An O atom (bonded to 4 Zn; 3.05 Å from the defect) at an O vacancy holding one H (charge +1; as H on metal; the missing O was bonded to 1 In and 3 Zn; nearest metals In at 1.8 Å, Zn at 2.1 Å, Zn at 2.2 Å, Zn at 2.2 Å and In at 3.3 Å) in indium zinc oxide (amorphous, 1 In per 3 Zn) was studied in LAK on r2SCAN geometries (remark: such values missed their lab check; a learned potential made the glass), where its ¹⁷O quadrupolar coupling constant C_Q equals 1.99 MHz. An O atom (bonded to 1 In and 2 Ga at 1.83 to 2.15 Å) in a-InGaZnO (In:Ga:Zn = 2:1:2) (melt-quench model no. 7, without defects) was studied in HSE06 on r2SCAN geometries (remark: such values missed their lab check; a learned potential made the glass), where its ¹⁷O quadrupolar coupling constant C_Q equals 5.08 MHz. Within r²SCAN, an O atom (bonded to 3 In; 3.58 Å from the defect) at an O vacancy holding one H (charge -1; as H on metal; the missing O was bonded to 2 In and 2 Zn; nearest metals Zn at 1.9 Å, In at 2.1 Å, Zn at 2.4 Å, In at 2.5 Å and Zn at 2.9 Å) in indium zinc oxide (amorphous, 1 In per 2 Zn) (remark: such values missed their lab check; a learned potential made the glass; it may ionize in a larger cell; metals trap two of the electrons, and in HSE06 such forms are almost never as stable as charge +1; includes a lasting rearrangement of the glass) is found to have a ¹⁷O quadrupolar coupling constant C_Q of 5.15 MHz and a quadrupolar asymmetry parameter ηQ of 0.22. An O atom (bonded to 1 In and 3 Zn; 2.54 Å from the defect) at interstitial H (charge -1; as a hydroxyl; nearest metals Zn at 2.3 Å, Zn at 2.4 Å, Zn at 2.5 Å, In at 2.5 Å and Zn at 2.8 Å) in amorphous In-Ga-Zn oxide (In:Ga:Zn = 5:1:6) was studied in HSE06 on r2SCAN geometries (remark: such values missed their lab check; a learned potential made the glass; it may ionize in a larger cell; metals trap two of the electrons, and in HSE06 such forms are almost never as stable as charge +1), where its ¹⁷O quadrupolar coupling constant C_Q equals -1.86 MHz. An O atom (bonded to 3 In and 1 Ga; 3.43 Å from the defect) at interstitial H (charge +1; as a hydroxyl; nearest metals In at 2.7 Å, In at 2.7 Å, In at 2.8 Å, Ga at 3.0 Å and Ga at 3.4 Å) in indium gallium oxide (amorphous, 1 In per 1 Ga) was studied in r²SCAN (remark: such values missed their lab check; a learned potential made the glass; the sign means little, as η is near 1), where its ¹⁷O quadrupolar coupling constant C_Q equals -2.69 MHz and its quadrupolar asymmetry parameter ηQ equals 0.99. An O atom (bonded to 4 In at 2.09 to 2.39 Å) in a-InGaZnO (In:Ga:Zn = 10:1:1) (melt-quench model no. 7, without defects) was studied in HSE06 on r2SCAN geometries (remark: such values missed their lab check; a learned potential made the glass), where its ¹⁷O quadrupolar coupling constant C_Q equals -2.00 MHz. An O atom (bonded to 4 In; 3.99 Å from the defect) at an O vacancy (charge +2; the missing O was bonded to 4 In; nearest metals In at 2.4 Å, In at 2.4 Å, In at 2.5 Å, In at 2.6 Å and Zn at 3.7 Å) in indium zinc oxide (amorphous, 5 In per 1 Zn) was studied in HSE06 on r2SCAN geometries (remark: such values missed their lab check; a learned potential made the glass), where its ¹⁷O quadrupolar coupling constant C_Q equals 2.93 MHz. An O atom (bonded to 4 In; 2.64 Å from the defect) at an O vacancy holding one H (charge +1; as H on metal; the missing O was bonded to 3 In and 1 Zn; nearest metals In at 2.1 Å, In at 2.2 Å, Zn at 2.6 Å, In at 2.7 Å and Zn at 2.9 Å) in a-InGaZnO (In:Ga:Zn = 3:1:1) was studied in HSE06 on r2SCAN geometries (remark: such values missed their lab check; a learned potential made the glass; the sign means little, as η is near 1), where its ¹⁷O quadrupolar coupling constant C_Q equals 3.07 MHz.